DFT results

formula  space group  case  theory  remark  substitution energy E_sub [eV]
PtSnS2Te2  P3m1  Cl at the S position (site 1 of 2), substitution level 1/8  r2SCAN+D3(BJ)  -  -0.25
SnRh7  Fm-3m  Pb at the Sn position, substitution level 1/4  WC  doubtful: it includes the strain energy of another functional's geometry  1.61
Ca2SnO4 (dicalcium stannate)  Pbam  Bi at the Ca position, substitution level 1/8  HSE06  doubtful: it includes the strain energy of another functional's geometry  6.96
BiSn4La3  I4/mcm  Ge at the Bi position, substitution level 1/4  PET-OMAD-S (machine-learned potential)  -  -0.18
Ni2Y2O7  Fd-3m  N at the O position (next to 2 Ni), substitution level 1/28  PBEsol  doubtful: the cell isn't fully relaxed  3.68
ZrS3 (zirconium trisulphide)  P21/m  Ni at the Zr position, substitution level 1/8  LDA  doubtful: it includes the strain energy of another functional's geometry  5.95
chalcopyrite cadmium tin diphosphide  -  Rh at the Cd position, substitution level 1/8  SOGGA  doubtful: it includes the strain energy of another functional's geometry  0.20
InS  Pnnm  Rh substituting for In, 1 in 16  r2SCAN+D3(BJ)-ATM  doubtful: it relaxed to a cell whose proportions differ from the given one's by over 8%  1.31
Al3Ru2  I4/mmm  Li at the Al position (next to 6 Al and 8 Ru), substitution level 1/15  r2SCAN-L  doubtful: it includes the strain energy of another functional's geometry  2.00
YRhZn4  F-43m  Sc substituting for Y, 1 in 4  PET-OMat-S (machine-learned potential)  -  0.06
In3RhMg3  P63/mmc  Zn at the In position, substitution level 1/12  PET-MAD-S 1.6 (machine-learned potential)  -  0.43
VNb2CN2  P3m1  S at the C position (6-fold site), substitution level 1/8  optB88-vdW  doubtful: it includes the strain energy of another functional's geometry  1.29
ordered PbS0.75Se0.125Te0.125  P2/m  Li at the Pb position (site 3 of 4), substitution level 1/16  HSE06  doubtful: it includes the strain energy of another functional's geometry  -0.29
AlInLa  P31m  Sn at the In position, substitution level 1/9  vdW-DF2  doubtful: it includes the strain energy of another functional's geometry  -0.13
orthorhombic CaGe2O5  -  Si at the O position (site 3 of 4), substitution level 1/20  SevenNet-l3i5 (machine-learned potential)  -  3.69
Ga2ZrMg  P4/mmm  Si at the Ga position, substitution level 1/16  r2SCAN  -  0.51
HfGe2Si3N8  C2/m  Sn substituting for Si (6-fold site), 1 in 6  HSE06  doubtful: it includes the strain energy of another functional's geometry  3.26
Ga5In2P4As3  Cm  Sn at the Ga position (site 2 of 5), substitution level 1/10  r2SCAN+D3(BJ)  doubtful  1.76
Pd2SeS3  P21  Bi substituting for Se, 1 in 4  r2SCAN+rVV10  -  0.50
VAg3SSe3  R3m  Cl at the S position, substitution level 1/4  vdW-DF2  -  -0.29
ReUB3  P63/mmc  Zr at the U position, substitution level 1/12  r2SCAN  -  -0.22
InZnGeN3  P21  Ga at the Ge position, substitution level 1/6  PBEsol  -  1.20
RbCaH2F  P4/mmm  Sb substituting for Ca, 1 in 6  HSE06  doubtful: it includes the strain energy of another functional's geometry  4.88
AlZnPS  R3m  Ga at the Zn position, substitution level 1/16  r2SCAN+SOC  doubtful  1.83
CuPt6Fe  P4/mmm  Ga at the Cu position, substitution level 1/4  SOGGA  doubtful: it includes the strain energy of another functional's geometry  -1.30
CoHf6Se2  P31m  Br at the Se position, substitution level 1/6  HSE06  -  2.62
Cu2ZnSnSe4 (copper zinc tin selenide)  I-42m  Y at the Sn position, substitution level 1/4  r2SCAN  -  -2.98
AlCuAu2Te4  I-42m  Sn at the Cu position, substitution level 1/4  r2SCAN  -  0.01
scandium orthoaluminate perovskite  Pnma  La at the Sc position, substitution level 1/8  r2SCAN+rVV10  -  1.37
AgCrTiS4  P2/m  Cd substituting for Cr, 1 in 4  PET-OMat-S (machine-learned potential)  -  2.07
Sn2Pd9V  P4/mmm  Si at the Sn position, substitution level 1/4  MACE-MPA-0 (machine-learned potential)  -  0.63
WYN3  Pm  C at the N position (site 2 of 3), substitution level 1/21  PBEsol  -  3.98